Computed values

Q: What does DFT (r2SCAN) give for an O vacancy with 2 H added, near the interface between amorphous SiO₂ and the amorphous InGaZnO₄ beneath it (model 2) (a-SiO₂ side of interface 1, d = 5.7 Å) (remark: one site in one model; the passivant doesn't stay bonded at the defect; includes a wider rearrangement of the stack; its depth differs with its charge; not checked against measurements)?
A: The binding energy of 2 H relative to free atoms (positive = bound), with the Fermi level at the valence band maximum of amorphous InGaZnO₄ is 6.94 eV and the binding energy of 2 H relative to free atoms (positive = bound), with the Fermi level at midgap of amorphous InGaZnO₄ is 5.43 eV.

Q: What does HISS give for O vacancy decorated with 2 H atoms near the amorphous Al₂O₃/amorphous InGaZnO₄ interface (a-Al₂O₃ side of interface 1, d = 1.2 Å) (remark: one site in one model; includes a wider rearrangement of the stack; a lower structure may be missing; the passivant doesn't stay bonded at the defect; an unsure charge correction; not checked against measurements)?
A: The binding energy of 2 H relative to free atoms (positive = bound), with the Fermi level at the valence band maximum of amorphous InGaZnO₄ is 11.06 eV and the binding energy of 2 H relative to free atoms (positive = bound), with the Fermi level at midgap of amorphous InGaZnO₄ is 7.51 eV.